Simulation summary

iridium aluminum silicide Ir₃Al₃Si (R3̄m) | PBEsol | elastic modulus C33: 348.1 GPa | elastic modulus C44: 72.89 GPa | Poisson's ratio from the Hill-averaged bulk and shear moduli: 0.328 | polycrystalline longitudinal elastic wave velocity v_l: 5.345 km/s | polycrystalline shear wave velocity: 2.701 km/s | θ_D from elastic constants: 368.8 K
gold aluminum sulfide AuAlS₂ (P4₂/m) | HSE06 | elastic modulus C33: 61.42 GPa | elastic modulus C44: 5.34 GPa | Poisson's ratio from the Hill-averaged bulk and shear moduli: 0.197 | polycrystalline longitudinal elastic wave velocity v_l: 1.984 km/s | polycrystalline shear wave velocity: 1.219 km/s | θ_D from elastic constants: 129.7 K
magnesium nickel nitride MgNiN (P4/mmm) | r2SCAN | elastic modulus C33: 596.3 GPa | elastic modulus C44: 52.22 GPa | Poisson's ratio from the Hill-averaged bulk and shear moduli: 0.271 | polycrystalline longitudinal elastic wave velocity v_l: 7.232 km/s | polycrystalline shear wave velocity: 4.056 km/s | θ_D from elastic constants: 597.5 K
Ti₄C₂PSe (P6̄m2) | r2SCAN | elastic modulus C33: 366.2 GPa | elastic modulus C44: 161.6 GPa | Poisson's ratio from the Hill-averaged bulk and shear moduli: 0.205 | polycrystalline longitudinal elastic wave velocity v_l: 8.363 km/s | polycrystalline shear wave velocity: 5.095 km/s | θ_D from elastic constants: 712.6 K
CsRb3Gd4O8 (R-3m) | HSE12 | elastic modulus C33: 142.7 GPa | elastic modulus C44: 27.66 GPa | largest local magnetic moment (spin contribution): 6.954 μ_B | Poisson's ratio from the Hill-averaged bulk and shear moduli: 0.266 | polycrystalline longitudinal elastic wave velocity v_l: 4.684 km/s | polycrystalline shear wave velocity: 2.646 km/s
magnesium gold antimonide Mg₄Au₃Sb (I4/mmm) | HSE06 | elastic modulus C33: 101.2 GPa | elastic modulus C44: 30.82 GPa | Poisson's ratio from the Hill-averaged bulk and shear moduli: 0.327 | polycrystalline longitudinal elastic wave velocity v_l: 3.519 km/s | polycrystalline shear wave velocity: 1.786 km/s | θ_D from elastic constants: 222.5 K
SrCaNI (R3̄m) | PBEsol | elastic modulus C33: 91.88 GPa | elastic modulus C44: 27.29 GPa | Poisson's ratio from the Hill-averaged bulk and shear moduli: 0.248 | polycrystalline longitudinal elastic wave velocity v_l: 4.453 km/s | polycrystalline shear wave velocity: 2.578 km/s | θ_D from elastic constants: 295.0 K
Sc-Cu-Zn compound Sc₃Cu₂Zn (P4/mmm) | HSE06 | elastic modulus C33: 117.5 GPa | elastic modulus C44: 59.66 GPa | Poisson's ratio from the Hill-averaged bulk and shear moduli: 0.285 | polycrystalline longitudinal elastic wave velocity v_l: 5.286 km/s | polycrystalline shear wave velocity: 2.898 km/s | θ_D from elastic constants: 367.6 K
titanium nickel silicide TiNi₆Si (P4/mmm) | HSE06 | elastic modulus C33: 316.1 GPa | elastic modulus C44: 143.3 GPa | Poisson's ratio from the Hill-averaged bulk and shear moduli: 0.292 | polycrystalline longitudinal elastic wave velocity v_l: 6.686 km/s | polycrystalline shear wave velocity: 3.625 km/s | θ_D from elastic constants: 544.1 K
gadolinium zirconium oxide Gd₃ZrO (P4̄m2) | PBEsol | elastic modulus C33: 116.3 GPa | elastic modulus C44: 52.69 GPa | largest local magnetic moment (spin contribution): 6.944 μ_B | Poisson's ratio from the Hill-averaged bulk and shear moduli: 0.280 | polycrystalline longitudinal elastic wave velocity v_l: 3.908 km/s | polycrystalline shear wave velocity: 2.161 km/s
Sc-Au compound Sc₃Au₄ (I4/mmm) | PBEsol | elastic modulus C33: 172.3 GPa | elastic modulus C44: 52.56 GPa | Poisson's ratio from the Hill-averaged bulk and shear moduli: 0.321 | polycrystalline longitudinal elastic wave velocity v_l: 3.822 km/s | polycrystalline shear wave velocity: 1.963 km/s | θ_D from elastic constants: 246.0 K
cesium rubidium gadolinium telluride CsRb₃Gd₄Te₈ (R3̄m) | r2SCAN | elastic modulus C33: 49.21 GPa | elastic modulus C44: 18.95 GPa | largest local magnetic moment (spin contribution): 7.060 μ_B | Poisson's ratio from the Hill-averaged bulk and shear moduli: 0.251 | polycrystalline longitudinal elastic wave velocity v_l: 3.084 km/s | polycrystalline shear wave velocity: 1.779 km/s
nickel aluminum gallium silicide Ni₆AlGaSi₄ (P6/mmm) | PBEsol | elastic modulus C33: 359.8 GPa | elastic modulus C44: 74.81 GPa | Poisson's ratio from the Hill-averaged bulk and shear moduli: 0.283 | polycrystalline longitudinal elastic wave velocity v_l: 6.960 km/s | polycrystalline shear wave velocity: 3.825 km/s | θ_D from elastic constants: 542.3 K
Ba4Pd4Li3CuZn4 (R3m) | PBEsol | elastic modulus C33: 59.59 GPa | elastic modulus C44: 10.64 GPa | Poisson's ratio from the Hill-averaged bulk and shear moduli: 0.335 | polycrystalline longitudinal elastic wave velocity v_l: 3.297 km/s | polycrystalline shear wave velocity: 1.644 km/s | θ_D from elastic constants: 192.8 K
Sc-Ru-Rh compound Sc₄RuRh (I422), at 4 GPa | r2SCAN | elastic modulus C33: 204.8 GPa | elastic modulus C44: 12.67 GPa | Poisson's ratio from the Hill-averaged bulk and shear moduli: 0.386 | polycrystalline longitudinal elastic wave velocity v_l: 5.229 km/s | polycrystalline shear wave velocity: 2.251 km/s | θ_D from elastic constants: 282.9 K
Hf-Mn-Ag compound Hf₃Mn₂Ag (P4/mmm) | LDA | elastic modulus C33: 217.4 GPa | elastic modulus C44: 38.45 GPa | Poisson's ratio from the Hill-averaged bulk and shear moduli: 0.357 | polycrystalline longitudinal elastic wave velocity v_l: 4.192 km/s | polycrystalline shear wave velocity: 1.975 km/s | θ_D from elastic constants: 262.5 K
GaBSb2 (R3m) | r2SCAN | elastic modulus C33: 166.8 GPa | elastic modulus C44: 42.17 GPa | Poisson's ratio from the Hill-averaged bulk and shear moduli: 0.222 | Vickers hardness H_V from an empirical formula: 7.191 GPa | polycrystalline longitudinal elastic wave velocity v_l: 4.809 km/s | polycrystalline shear wave velocity: 2.874 km/s
Mn2C (P63/mmc) | HSE06 | elastic modulus C33: 869.7 GPa | elastic modulus C44: 258.8 GPa | Poisson's ratio from the Hill-averaged bulk and shear moduli: 0.215 | polycrystalline longitudinal elastic wave velocity v_l: 9.444 km/s | polycrystalline shear wave velocity: 5.688 km/s | θ_D from elastic constants: 920.3 K
strontium niobium titanium oxide Sr₃Nb₂TiO₉ (P3̄m1) | r2SCAN | elastic modulus C33: 298.9 GPa | elastic modulus C44: 115.7 GPa | Poisson's ratio from the Hill-averaged bulk and shear moduli: 0.271 | polycrystalline longitudinal elastic wave velocity v_l: 7.600 km/s | polycrystalline shear wave velocity: 4.258 km/s | θ_D from elastic constants: 603.9 K
ThSi2-type BaGe₂ | r2SCAN | elastic modulus C33: 99.70 GPa | elastic modulus C44: 17.29 GPa | Poisson's ratio from the Hill-averaged bulk and shear moduli: 0.282 | polycrystalline longitudinal elastic wave velocity v_l: 3.666 km/s | polycrystalline shear wave velocity: 2.020 km/s | θ_D from elastic constants: 220.3 K
Ca₃SiO₅ (I4/mcm) | r2SCAN | elastic modulus C33: 201.6 GPa | elastic modulus C44: 82.27 GPa | Poisson's ratio from the Hill-averaged bulk and shear moduli: 0.241 | polycrystalline longitudinal elastic wave velocity v_l: 7.584 km/s | polycrystalline shear wave velocity: 4.428 km/s | θ_D from elastic constants: 634.6 K
Mg-Zr compound Mg₅Zr₄ (I4/mmm) | HSE06 | elastic modulus C33: 82.33 GPa | elastic modulus C44: 63.35 GPa | Poisson's ratio from the Hill-averaged bulk and shear moduli: 0.249 | polycrystalline longitudinal elastic wave velocity v_l: 5.287 km/s | polycrystalline shear wave velocity: 3.057 km/s | θ_D from elastic constants: 356.5 K
Ta-Rh-Al compound TaRhAl₅ (P4/mmm), at the lattice parameters of ZrRhAl₅ | SOGGA | elastic modulus C33: 198.4 GPa | elastic modulus C44: 68.87 GPa | Poisson's ratio from the Hill-averaged bulk and shear moduli: 0.275 | polycrystalline longitudinal elastic wave velocity v_l: 5.730 km/s | polycrystalline shear wave velocity: 3.192 km/s | θ_D from elastic constants: 414.7 K
Lu2ScO2 (I4/mmm) | r2SCAN | elastic modulus C33: 92.07 GPa | elastic modulus C44: 18.15 GPa | Poisson's ratio from the Hill-averaged bulk and shear moduli: 0.272 | polycrystalline longitudinal elastic wave velocity v_l: 3.952 km/s | polycrystalline shear wave velocity: 2.211 km/s | θ_D from elastic constants: 262.4 K